DFT results

| Formula | System | Theory | Remark | Result |
|---|---|---|---|---|
| glassy Ga<sub>2</sub>O<sub>3</sub> | Ga atom (with a share of the trapped electrons; neighbours O at 1.82, 1.90 and 2.01 Å; nearest metal Ga at 2.48 Å; 1.53 Å from the defect) at an O vacancy with one H 2.6 Å away (charge -1; as H on metal; the missing O was bonded to 4 Ga; the metals nearest to the vacant site are Ga at 1.5 Å, Ga at 1.8 Å, Ga at 2.3 Å, Ga at 2.3 Å and Ga at 3.3 Å) | LAK on r²SCAN geometries | such values missed their lab check; a learned potential made the glass; metals trap two of the electrons | ⁷¹Ga QCC (C_Q) -33.1 MHz; asymmetry parameter η of the electric field gradient tensor 0.38 |
| a-InGaO (In:Ga = 1:1) | Ga atom (bonded to 5 O; 2.59 Å from the defect) at interstitial H (charge -1; as a hydroxyl; nearest metals Ga at 2.4 Å, Ga at 2.6 Å, Ga at 2.6 Å, In at 2.7 Å and In at 3.4 Å) | LAK on r²SCAN geometries | such values missed their lab check; a learned potential made the glass; metals trap two of the electrons, and in HSE06 such forms are almost never as stable as charge +1 | ⁷¹Ga QCC (C_Q) 14.4 MHz |